Computed values

According to mBJ, Mg2CdZn2Te5 (R3m) has a calculated band gap of 2.22 eV.
At the PET-OMat-S (machine-learned potential) level, TaPdZn2 (P4/mmm) shows a B_0 of 145 GPa.
According to DFT (PBEsol), L21 TaCo2Al has a magnetization M of 0.49 Bohr magnetons per atom. As measured, TaCo2Al (Fm-3m) has a saturation moment per atom of 0.375 μB (L2_1).
According to PET-MAD-S 1.6 (machine-learned potential), WNbCSi (Pmm2) has a cell volume per atom of 13.6 Å3/atom.